Calculated properties

* NiPtZn2 [Fm-3m]: DFT (r2SCAN) colour CIELAB (L*) 78, colour CIELAB (a*) -5, colour CIELAB (b*) -3, colour CIELAB (C*) 6
* Zr6FeZn2 [P-62m]: DFT (r2SCAN) colour CIELAB (L*) 79, colour CIELAB (a*) 0.00, colour CIELAB (b*) 0.00, colour CIELAB (C*) 0.00